{"compound": "In₂GaP₃", "space_group": "#44", "method": "optB88-vdW", "lowest optical phonon at the zone centre (negative if imaginary) [cm⁻¹]": 57.75}